DFT results

[LDA] orthorhombic Al2 Ga1 In3 P3 Sb3 [Pmm2] (remark: doubtful: it includes the strain energy of another functional's geometry): energy relative to the composition-weighted average of GaAl₅P₃Sb₃ and GaIn₅P₃Sb₃ in their Pmm2 forms = 1.127 meV/atom